| Crystal | Symmetry | Functional | Remark | ΔE_mix vs. I4/mmm MgCd₈ and I4/mmm MgGa₈ [meV per atom] |
|---|---|---|---|---|
| orthorhombic Ga₇CdMg | Imm2 | WC | doubtful: it includes the strain energy of another functional's geometry | 8.745 |